First-principles data

## orthorhombic Cl1 H2 O2 Sm1 (Pnma, No. 62)
r2SCAN results
remark: 4f levels left out
hydrostatic pressure coefficient of the energy gap: 39.0 meV/GPa
theoretical V(dE_g/dV): -1.82 eV
theoretical change in the smallest direct energy gap per unit volumetric strain: -1.82 eV
bulk modulus of elasticity: 46.7 GPa

## orthorhombic Ba4 S3 Te1 (Cmmm, No. 65)
r2SCAN+rVV10 results
hydrostatic pressure coefficient of the energy gap: -52.2 meV/GPa
theoretical V(dE_g/dV): 2.19 eV
theoretical change in the smallest direct energy gap per unit volumetric strain: 2.19 eV
bulk modulus of elasticity: 41.9 GPa

## TaNS (R-3m)
r2SCAN+rVV10 results
hydrostatic pressure coefficient of the energy gap: -12.7 meV/GPa
theoretical V(dE_g/dV): 0.62 eV
theoretical change in the smallest direct energy gap per unit volumetric strain: 0.63 eV
bulk modulus of elasticity: 48.7 GPa

## monoclinic Cs1 Rb1 S3 Ti1 (C2/m, No. 12)
r2SCAN+rVV10 results
hydrostatic pressure coefficient of the energy gap: -27.0 meV/GPa
theoretical V(dE_g/dV): 0.52 eV
theoretical change in the smallest direct energy gap per unit volumetric strain: 0.40 eV
bulk modulus of elasticity: 19.4 GPa

## YAgCr2O8 (I-4m2)
r2SCAN results
hydrostatic pressure coefficient of the energy gap: -48.4 meV/GPa
theoretical V(dE_g/dV): 4.66 eV
theoretical change in the smallest direct energy gap per unit volumetric strain: 4.66 eV
bulk modulus of elasticity: 96.2 GPa

## orthorhombic Ag1 Bi1 F2 S1 (Cmcm, No. 63)
r2SCAN results
hydrostatic pressure coefficient of the energy gap: 16.3 meV/GPa
theoretical V(dE_g/dV): -0.62 eV
theoretical change in the smallest direct energy gap per unit volumetric strain: -0.89 eV
bulk modulus of elasticity: 38.1 GPa

## triclinic C12H19N5O2 (P-1, No. 2)
r2SCAN+rVV10 results
hydrostatic pressure coefficient of the energy gap: -64.8 meV/GPa
theoretical V(dE_g/dV): 0.97 eV
theoretical change in the smallest direct energy gap per unit volumetric strain: 0.71 eV
bulk modulus of elasticity: 14.9 GPa

## MgV3O8 (P21/c)
r2SCAN+U results
hydrostatic pressure coefficient of the energy gap: -16.8 meV/GPa
theoretical V(dE_g/dV): 1.67 eV
theoretical change in the smallest direct energy gap per unit volumetric strain: 1.65 eV
d ln M/d ln V: 0.24
bulk modulus of elasticity: 99.4 GPa

## monoclinic B5 Cd1 La1 O10 (P2_1/c, No. 14)
r2SCAN results
hydrostatic pressure coefficient of the energy gap: 56.1 meV/GPa
theoretical V(dE_g/dV): -8.16 eV
theoretical change in the smallest direct energy gap per unit volumetric strain: -7.63 eV
bulk modulus of elasticity: 145 GPa

## rhombohedral Bi2 Ca1 Se4 (R-3m, No. 166)
r2SCAN+rVV10 results
hydrostatic pressure coefficient of the energy gap: -122 meV/GPa
theoretical V(dE_g/dV): 4.10 eV
theoretical change in the smallest direct energy gap per unit volumetric strain: 4.10 eV
bulk modulus of elasticity: 33.7 GPa

## Lu5GaS9 (P-1)
r2SCAN results
hydrostatic pressure coefficient of the energy gap: -77.3 meV/GPa
theoretical V(dE_g/dV): 4.19 eV
theoretical change in the smallest direct energy gap per unit volumetric strain: 4.17 eV
bulk modulus of elasticity: 54.2 GPa

## orthorhombic Ba2 La2 Se5 (Cmce, No. 64)
r2SCAN+rVV10 results
hydrostatic pressure coefficient of the energy gap: -22.1 meV/GPa
theoretical V(dE_g/dV): 1.15 eV
theoretical change in the smallest direct energy gap per unit volumetric strain: 1.00 eV
bulk modulus of elasticity: 52.3 GPa

## alpha-calcium nitride
r2SCAN results
hydrostatic pressure coefficient of the energy gap: 29.1 meV/GPa
theoretical V(dE_g/dV): -2.12 eV
theoretical change in the smallest direct energy gap per unit volumetric strain: -2.03 eV
bulk modulus of elasticity: 72.8 GPa

## CuV4O11 (Cm)
r2SCAN results
hydrostatic pressure coefficient of the energy gap: -9.7 meV/GPa
theoretical V(dE_g/dV): 0.57 eV
theoretical change in the smallest direct energy gap per unit volumetric strain: 0.36 eV
d ln M/d ln V: 0.12
bulk modulus of elasticity: 58.4 GPa

## monoclinic O6 Pd1 Se2 (P2_1/c, No. 14)
r2SCAN results
hydrostatic pressure coefficient of the energy gap: 43.5 meV/GPa
theoretical V(dE_g/dV): -1.52 eV
theoretical change in the smallest direct energy gap per unit volumetric strain: -2.32 eV
bulk modulus of elasticity: 34.9 GPa

## trigonal Ba1 Cu3 Ga1 S4 (P3_221, No. 154)
r2SCAN results
hydrostatic pressure coefficient of the energy gap: 50.4 meV/GPa
theoretical V(dE_g/dV): -3.60 eV
theoretical change in the smallest direct energy gap per unit volumetric strain: -3.60 eV
bulk modulus of elasticity: 71.4 GPa